{"compound": "CrSeI", "space_group": "F-43m", "method": "r2SCAN+rVV10", "net magnetic moment μ [Bohr magnetons per atom]": 1.00}
{"compound": "ordered Na0.5Li0.5NbO3", "space_group": "R3", "method": "r2SCAN+rVV10", "net magnetic moment μ [Bohr magnetons per atom]": 0.00}
{"compound": "Zn3SiO5", "space_group": "R3m", "method": "HSE06", "net magnetic moment μ [Bohr magnetons per atom]": 0.00}
{"compound": "RbLiMoO4 (rubidium lithium molybdate)", "space_group": "Pc", "method": "r2SCAN", "net magnetic moment μ [Bohr magnetons per atom]": 0.00}
{"compound": "ScAl(BO3)2", "space_group": "R-3", "method": "r2SCAN", "net magnetic moment μ [Bohr magnetons per atom]": 0.00}
{"compound": "Mo2Ga2C", "space_group": "P-3m1", "method": "r2SCAN", "net magnetic moment μ [Bohr magnetons per atom]": 0.00}
{"compound": "AgPS3", "space_group": "C2/m", "method": "r2SCAN+D4", "net magnetic moment μ [Bohr magnetons per atom]": 0.00}
{"compound": "BiAlTe", "space_group": "R-3m", "method": "optB86b-vdW", "net magnetic moment μ [Bohr magnetons per atom]": 0.00}
{"compound": "BaCa2H6", "space_group": "P-62m", "method": "r2SCAN", "net magnetic moment μ [Bohr magnetons per atom]": 0.00}
{"compound": "Li4HgP2", "space_group": "Immm", "method": "r2SCAN+rVV10", "net magnetic moment μ [Bohr magnetons per atom]": 0.00}
{"compound": "CuI3", "space_group": "Cm", "method": "r2SCAN+rVV10", "net magnetic moment μ [Bohr magnetons per atom]": 0.00}
{"compound": "BaNbO2N", "space_group": "Pma2", "method": "HSE06", "net magnetic moment μ [Bohr magnetons per atom]": 0.00}
{"compound": "Pb3SF4", "space_group": "P2/m", "method": "PBEsol", "net magnetic moment μ [Bohr magnetons per atom]": 0.00}
{"compound": "Sc(SCN)S", "space_group": "P21/m", "method": "LDA", "net magnetic moment μ [Bohr magnetons per atom]": 0.00}
{"compound": "MgNiZn2", "space_group": "Fm-3m", "method": "PBEsol", "net magnetic moment μ [Bohr magnetons per atom]": 0.00}
{"compound": "ordered In0.5Ga0.5Cl2", "space_group": "Pnna", "method": "r2SCAN+rVV10", "net magnetic moment μ [Bohr magnetons per atom]": 0.00}
{"compound": "Li7AuN2", "space_group": "Cmmm", "method": "r2SCAN+rVV10", "net magnetic moment μ [Bohr magnetons per atom]": 0.00}
{"compound": "Th2SnPo", "space_group": "P-6m2", "method": "r2SCAN", "net magnetic moment μ [Bohr magnetons per atom]": 0.00}
{"compound": "NaSbS2 (sodium antimony disulfide)", "space_group": "Pc", "method": "HSE06", "net magnetic moment μ [Bohr magnetons per atom]": 0.00}
{"compound": "HfSb2O6", "space_group": "P3", "method": "r2SCAN+D4", "net magnetic moment μ [Bohr magnetons per atom]": 0.00}
{"compound": "MgP4 (magnesium tetraphosphide)", "space_group": "P2_1/c", "method": "r2SCAN+rVV10", "net magnetic moment μ [Bohr magnetons per atom]": 0.00}
{"compound": "BaHfCl6", "space_group": "P-31c", "method": "r2SCAN+rVV10", "net magnetic moment μ [Bohr magnetons per atom]": 0.00}
{"compound": "LiAgBeF4", "space_group": "I-4", "method": "r2SCAN+rVV10", "net magnetic moment μ [Bohr magnetons per atom]": 0.00}
{"compound": "tetragonal indium monotelluride", "space_group": "I4/mcm", "method": "r2SCAN+rVV10", "net magnetic moment μ [Bohr magnetons per atom]": 0.00}